DFT results

FeBaKH₆ (#216) by r2SCAN -> ΔH_f -0.32 eV atom⁻¹
Li2O2·2H2O (Immm) by HSE06 -> calculated E_g (direct) 5.18 eV